Calculated properties

crystal; method; remark; thermodynamic threshold energy at 0 K [eV]
reaction MoSF3(g) + e⁻ → MoSF2⁺(g) + F(g) + 2e⁻; r2SCAN-D4//ωB97X-D3(BJ); not checked against measurements; 13.66
gas-phase dissociative ionization e⁻ + SnMeBr → SnBr⁺ + CH3 + 2 e⁻; B2GP-PLYP-D3(BJ)//ωB97X-D3(BJ); not checked against measurements; 9.34